Computed values

1. InOBr in Pmmn, orthorhombic, at the lattice parameters of TlOBr: evGW@r²SCAN theoretical smallest direct gap 4.386 eV
2. Ba2PdTe in R-3m, rhombohedral: GGA-PBEsol theoretical smallest direct gap 0.702 eV
3. C18H4Cl4As4S4 in P-1, triclinic, [001] axis strained uniaxially by +1.5%: HSE06+D3(BJ) theoretical smallest direct gap 1.595 eV
4. SrSnSe2 in P4/mmm, tetragonal: HSE06 hybrid DFT theoretical smallest direct gap 0.378 eV